Simulation summary

When the As_Ga defect near the HfO<sub>2</sub>-on-GaAs(110) interface (1.1 Å from interface 2 toward the GaAs bulk, bottom (110) GaAs/HfO<sub>2</sub> boundary, bonds to 3 As + 1 O) is calculated with HSE06 (remark: one site in one model; one charge is only metastable; includes a wider rearrangement of the stack; the defect moves or rebonds away from this site; not converged with the cell's size; this method missed its lab check; includes rebonding), the mass-weighted displacement ΔQ between the charge states (-2/-4) is 12.9 amu^½ Å.

We ran r2SCAN+rVV10 on TiO<sub>2</sub>:Sb (anatase, 4 Sb in place of Ti plus 1 vacant Ti site per 12 f.u.) (lowest-energy configuration found, zero stress, space group P1, axes of the ideal anatase cell with a ≤ b) (remark: not checked against measurements; includes local shifts around the defects) and found that its mean polar displacement of Ti along a is 0.020 Å, its mean polar displacement of Ti along b is 0.023 Å, its mean polar displacement of Ti along c is 0.005 Å and its ionic polarization from formal charges is 3.0 μC/cm².

When the reaction Sn-O-H* + SiMe3(NMe2) → Sn-O-SiMe3* + HNMe2 (next cycle's ligand exchange; following O-H* + SnCl4 → O-SnCl3* + HCl and then O-SnCl3* + H2O → O-SnCl2(OH)* + HCl and then O-SnCl2(OH)* + H2O → O-SnCl(OH)2* + HCl and then O-SnCl(OH)2* + H2O → O-Sn(OH)3* + HCl; the grafted Sn is bonded to one O and one OH of the surface) on low-cristobalite SiO<sub>2</sub>(101) carrying 4.9 single (Q³) SiOH groups per 100 Å² (1.63 nm² surface cell) is calculated with r2SCAN+rVV10 (remark: the reference surface relaxed to a lower form; the starting fragment isn't quite the equation's), the length of the new Si-O bond in the product is 1.73 Å.

We ran harmonic transition-state theory on r2SCAN+rVV10//rev-vdW-DF2 on SiH<sub>4</sub>* → SiH<sub>3</sub>* + H* on Cl-precovered Ni/Si-terminated NiSi(111) (6.9 Cl/nm²) (1.16 nm² surface supercell) (remark: the same calculation in rev-vdW-DF2 missed its lab check on clean surfaces' barriers; the layer rearranges into a higher form than its reference, and a lower one may exist) and found that its log10 of the backward rate constant in s⁻¹ (300 °C, per site at unit coverages) is 7.4.

We ran RPBE on rescaled r2SCAN geometries on P trapped at a vacancy of Si in Ni2Si in Pnma (P next to 9 Ni) (remark: not checked against measurements; the lowest interstitial has a host atom off its site, which may take a high barrier to reach; in the undisturbed crystal it would dissolve less, bind to vacancies more strongly and perhaps move faster) and found that its binding energy of interstitial P to the vacancy (positive if they attract, without zero-point energy) is 4.48 eV and its binding energy of interstitial P to the vacancy (positive if they attract, with zero-point energy from r2SCAN) is 4.50 eV.

We ran r2SCAN on an O atom (bonded to 1 In, 1 Ga and 1 Zn; 2.60 Å from the defect) at an O vacancy with one H 2.4 Å away (charge -1; as H on metal; the missing O was bonded to 1 Ga and 2 Zn; the metals nearest to the vacant site are Zn at 1.5 Å, Ga at 1.6 Å, Zn at 1.6 Å, Zn at 3.5 Å and Ga at 3.6 Å) in low-density non-crystalline InGaZnO<sub>4</sub> (mass density 5.24 g/cm³) (remark: such values missed their lab check; a learned potential made the glass; metals trap two of the electrons, and in HSE06 such forms are almost never as stable as charge +1) and found that its quadrupole coupling C_Q of ¹⁷O is 4.95 MHz and its field-gradient asymmetry η is 0.59.

We ran DD-PBE0 on HSE06 geometries on Ti on Ga's site in β-Ga2O3 in C2/m (charge 0, spin 1/2, on the Ga site with 6 O at a mean 2.00 Å, about Cs symmetry, nucleus: Ga with 6 O at 1.93 to 2.07 Å, 3.07 Å from the atom with the most spin, mean of 2 alike) and found that its net spin on the atom (in its Voronoi cell) is 0.006 electrons.

We ran r2SCAN+rVV10 on cleavage along the (0001) plane of zirconium disulfide (ZrS<sub>2</sub>) in P-3m1 (1T, cut between planes spaced 2.97 Å apart, S on both fracture faces) and found that its longitudinal elastic stiffness along the plane's normal is 37 GPa.

When a slab model of the monoclinic ZrO<sub>2</sub> (001) surface (P21/c, free-standing, 6 cation layers) (2×1 supercell, non-passivated, 2 N_O and 1 V_O in each 54 Å² cell, dopants placed in the second cation layer) is calculated with LDA on r2SCAN+rVV10 geometries (remark: not checked against measurements; includes a move of the O vacancy to the surface), the solution energy (taking up NH3 and giving off H2O) is 2.852 eV per N and the change on doping in the vacuum-level step (face near the dopants minus far face) is -1.14 eV.

We ran RPBE on rescaled rev-vdW-DF2 geometries on outward diffusion of H at the ferromagnetic Ni(111) surface (the most weakly bound atom of an adsorbed layer of 14.7 H atoms/nm² (7 per cell), with the others left on the surface, from its most stable site up to 2.15 Å deep to that on the surface) (remark: not checked against measurements; the saddle leads to a state with another adatom moved) and found that its overall barrier (without zero-point energy) is 0.16 eV.

When an O atom (bonded to 2 In and 1 Ga; 2.72 Å from the defect) at an O vacancy holding one H (charge +1; as H on metal; the missing O was bonded to 1 In and 2 Ga; nearest metals Ga at 1.8 Å, Ga at 1.9 Å, In at 2.1 Å, Ga at 3.0 Å and Ga at 3.3 Å) in non-crystalline In-Ga oxide of metal composition In:Ga = 1:2 is calculated with r2SCAN (remark: not checked against measurements; a learned potential made the glass; without the cell's charged background, about 0.2 eV higher per unit of positive charge; with the core hole its sign may differ), the initial-state O 1s binding-energy shift (relative to its element's mean in the defect-free film) is 0.40 eV and the initial-state O 1s binding-energy shift (relative to the same atom without the defect) is 0.13 eV.

We ran r2SCAN on GaSb:Hg (F-43m, N_Hg = 5.5×10²⁰ cm⁻³, 3.12% of Ga sites) (without spin-orbit coupling, r2SCAN+rVV10 cell size and shape kept as before doping, periodically spaced neutral dopants) (remark: the same calculation in HSE06 missed its lab check) and found that its calculated change in the band gap (undoped host with as many holes in jellium) is 0.001 eV, its rise of the absorption edge (undoped host with as many holes in jellium) is 0.487 eV, its optical effective mass (undoped host with as many holes in jellium) is 0.321 m_e and its unscreened plasma energy (undoped host with as many holes in jellium) is 1.54 eV.

We ran r2SCAN on HSE06 geometries on a nearest-neighbor Li<sub>Al</sub>–Ti<sub>Al</sub> pair in wurtzite aluminum nitride (charge +1, spin 1, about C1 symmetry, nucleus: Li with 4 N at 1.91 to 2.28 Å, part of the defect, 2.16 Å from the atom with the most spin) (remark: the ground state is unsure) and found that its isotropic ⁷Li hyperfine coupling a is -7.41 MHz, its axial ⁷Li hyperfine coupling b (A∥ = a + 2b) is -1.51 MHz, its quadrupole coupling eQVzz/h of ⁷Li is 0.34 MHz and its net spin on the atom (in its Voronoi cell) is 0.066 electrons.

We ran DD-r2SCAN on C<sub>Si</sub> in β-silicon nitride in P6<sub>3</sub>/m (spin magnetic moments of 1 and 0 μB in charge states -1 and -2, respectively) (remark: one charge is never the lowest (negative U); such barriers missed their lab check, and real ones can be far lower) and found that its classical capture barrier from the configuration-coordinate curves (electron capture at charge -1) is 0.04 eV, its Marcus capture barrier (electron capture at charge -1) is 0.00 eV and its Marcus capture barrier (hole capture at charge -2) is 1.11 eV.

We ran r2SCAN+rVV10 on the band of the in-plane vibration of H bonded to three Rh (the higher in wavenumber of 2 such; one mode per cell) at the reacting site before the step NMe2* + H* → HNMe2 (earlier: HNMe2 dissociates at a bond to H) on Rh(111) (clean) (1.0 nm² supercell) (remark: such values missed their lab check in r2SCAN+rVV10) and found that its harmonic wavenumber is 848 cm-1 and its harmonic wavenumber with D in place of H is 600 cm-1.

We ran rev-vdW-DF2//r2SCAN+rVV10 on the reaction Mg(C2H5)2* → Mg vacancy + Mg(C2H5)2(g) at a top Mg atom (originally bonded to 5 F) on MgF2(110) (1.58 nm² cell) (remark: not checked against measurements) and found that its desorption energy of the etch product is 2.49 eV.

We ran RPBE on rescaled rev-vdW-DF2 geometries on atomic S on the Si-terminated IrSi(011) surface (axes b < a < c, 1.3 S atoms/nm², most stable site) (remark: the same calculation in rev-vdW-DF2 missed its lab check on pure metals) and found that its adsorption energy (S taken from gaseous H2S minus H2, negative if exothermic) is -0.72 eV.

We ran optB88-vdW//rev-vdW-DF2 on the reaction H2* + Cl* → HCl* + H* on Al-terminated γ-TiAl(110) precovered with 11.0 Cl per nm² (1.37 nm² cell) (remark: the same calculation in rev-vdW-DF2 missed its lab check on clean surfaces' barriers; the layer has a lower arrangement that the search missed; the barrier may be too high, as the path starts above the reactants' lowest state; the surface itself rearranges; the layer rearranges into a lower form than its reference; may include a further rebuilding of the surface; the layer is metastable) and found that its energy of the transition state less that on the clean surface, both relative to the gas is 1.31 eV.

We ran r2SCAN on Ir<sub>Ge</sub> in rutile germanium dioxide in P4<sub>2</sub>/mnm (lowest formation energy configuration for each q) (remark: the supercell may bias an open shell's anisotropy; not checked against measurements) and found that its lowest principal value of the elastic dipole (positive if it expands the crystal) (charge 0) is 5.2 eV, its middle principal value of the elastic dipole (positive if it expands the crystal) (charge 0) is 6.6 eV and its highest principal value of the elastic dipole (positive if it expands the crystal) (charge 0) is 14.3 eV.

When a nearest-neighbor Ga<sub>Ge</sub>–O<sub>i</sub> pair in alpha-germanium (at the measured lattice, charge -1, C1 but nearly Cs symmetry, local vibrational mode: the 2nd highest of 2) is calculated with PBEsol, the harmonic wavenumber (64-site cell, one k-point) is 438 cm-1.

When the reaction NH2* → NH2(g) (desorption of a radical) at a surface C atom on diamond (111) face with all other surface sites capped by H atoms (H on an adjacent C, 0.88 nm² surface cell) is calculated with r2SCAN+rVV10 (remark: not checked against measurements), the desorption energy is 3.59 eV.

When potassium diffusion by exchange with a vacancy in tungsten disilicide (WSi<sub>2</sub>) in I4/mmm (Si-substitutional, in a pair with V_Si, rich limits at Δμ<sub>i</sub> = 0 or zero vacancy formation energy, whichever is reached first, without other compounds) is calculated with RPBE on r2SCAN geometries (remark: the same calculation in r2SCAN missed its lab check; may not be converged with the cell's size; diffusion in real samples may be far faster), the activation energy of diffusion with equilibrium vacancies (W-rich) is 1.65 eV and the activation energy of diffusion with equilibrium vacancies (Si-rich) is 2.11 eV.

We ran r2SCAN with a full core hole on an O atom (of a hydroxyl; neighbours Ga at 1.86 Å (which has 4 O), Zn at 1.97 Å (4 O); H at 1.018 Å; 1.02 Å from the defect) at interstitial H (charge +1; as a hydroxyl; nearest metals Ga at 2.2 Å, Zn at 2.3 Å, Zn at 2.3 Å, Zn at 2.7 Å and Zn at 2.8 Å) in a-In–Ga–Zn–O with cation ratio In:Ga:Zn = 1:3:6 (1 eV broadening, energies calibrated against the measured ZnO peak) (remark: not checked against measurements; a learned potential made the glass; includes a lasting rearrangement of the glass) and found that its peak cross-section of the O K-edge absorption (the only peak) is 1.39 Mb.

We ran rev-vdW-DF2 on the reaction Ru(tmm)(CO)3* → Ru(tmm)(CO)2* + CO* on Ru(10-15) precovered with 2.4 tmm per nm² (1.69 nm² cell, tmm: trimethylenemethane) (remark: this method missed its lab check on clean surfaces' barriers) and found that its energy of the transition state relative to the gas-phase reactant is -3.23 eV.

We ran B3LYP-D4/C-PCM on the TS of Si–N bond cleavage by H<sub>2</sub>F<sub>3</sub>⁻ in water, for the Si(CH<sub>3</sub>)<sub>3</sub>–NHSiH<sub>3</sub> cluster model of SiCN (3 further explicit waters, etchant at 1 mol/L, direct path with no adduct; at this point: Si-F forms, Si-N breaks and H transfer) and found that its Si-N distance (bond to the leaving group) is 1.921 Å, its magnitude of the imaginary frequency is 85 cm-1, its Si-F distance (forming bond) is 2.633 Å and its angle between the forming bond and the bond to the leaving group is 179 degrees.

When Nb on Cd's site in wurtzite CdSe in P63mc is calculated with r2SCAN+rVV10 (remark: the spin is unsure), the unpaired electrons (charge +3) is 0.0, the unpaired electrons (charge +2) is 1, the unpaired electrons (charge +1) is 2, the local moment on the Nb atom (charge +2, in its PAW sphere) is 0.74 μB and the local moment on the Nb atom (charge +1, in its PAW sphere) is 1.43 μB.

We ran HSE06 on Os on Mg's site in MgO in Fm-3m (net spin 0 μB at charge 0 and 1 μB at charge -1) (remark: such values missed their lab check) and found that its relaxation energy (charge 0, from the geometry of charge -1) is 1.86 eV, its Huang Rhys factor (charge 0, from the geometry of charge -1) is 30, its effective phonon energy (charge 0, along the 0/-1 configuration coordinate) is 56 meV, its effective phonon energy (charge -1, along the 0/-1 configuration coordinate) is 53 meV and its emission width at 0 K (hole capture at charge -1) is 0.77 eV.

When the reaction O-H* + Si2Cl6 → O-Si(SiCl3)Cl2* + HCl (first ligand exchange; SiCl3 = trichlorosilyl) on Si(100)-2×1 saturated with coadsorbed OH and H (one pair per dimer, all OH on one side of the row) (1.18 nm² surface cell) is calculated with RPBE//r2SCAN+rVV10 (remark: r2SCAN+rVV10 missed its lab check on barriers; a higher saddle may lie on the way; a lower path may exist), the activation barrier (from the adsorbed state) is 0.61 eV, the transition-state energy (relative to the separated reactants) is 1.25 eV, the reverse barrier (from the adsorbed products) is 0.61 eV and the overall barrier (largest rise from any state to a later one, desorption included) is 1.25 eV.

We ran RPBE//rev-vdW-DF2 on the reaction MoHCp(CO)3* + O* → MoHCp(CO)2* + CO2* on Mo(110) precovered with 11.4 O per nm² (1.75 nm² surface supercell) (remark: a bond is so stretched that an adsorbate may be little more than its pieces; it may split as it lands; the layer rearranges into a lower form than its reference; the layer has a lower arrangement that the search missed; the barrier may be far too high, as the path may not begin at the reactant's lowest pose; the layer rearranges into a higher form than its reference, and a lower one may exist) and found that its activation barrier from the separately adsorbed reactants is 2.75 eV.

We ran LAK on r2SCAN geometries on an O atom (bonded to 1 In and 2 Ga; to 1 In and 3 Ga without the defect; 3.32 Å from the defect) at an O vacancy (charge +2; the missing O was bonded to 3 Ga; nearest metals Ga at 2.1 Å, Ga at 2.3 Å, Ga at 2.7 Å, Ga at 2.7 Å and Ga at 3.8 Å) in non-crystalline In-Ga oxide of metal composition In:Ga = 1:5 (remark: such values missed their lab check; a learned potential made the glass) and found that its quadrupole coupling C_Q of ¹⁷O is 3.79 MHz.

When a nearest-neighbor N<sub>O</sub>–Si<sub>Hf</sub> pair in ferroelectric orthorhombic hafnium oxide (charge +3, at a 3-fold site of O, C1 symmetry, local vibrational mode: the 2nd highest of 2) is calculated with r2SCAN, the share of the mode's kinetic energy (on an O 1.69 Å from the defect's Si) is 0.40, the share of the mode's kinetic energy (on the defect's Si) is 0.32 and the share of the mode's kinetic energy (on an O 1.72 Å from the defect's Si) is 0.08.

When a free-standing (101) film of 5 cation layers cut from tetragonal (P42/nmc) Hf0.5Zr0.5O2 (indexed on a 3.6 × 3.6 × 5.2 Å cell, Hf and Zr in alternate planes, with 3 H2O taken up on each face per 45 Å² cell) is calculated with r2SCAN on r2SCAN+rVV10 geometries (remark: the same calculation in r2SCAN+rVV10 missed its lab check; it may have no barrier to the lower form; only metastable), the surface energy (mean of both faces, relative to the crystal and free H2O at 0 K) is -0.07 J/m².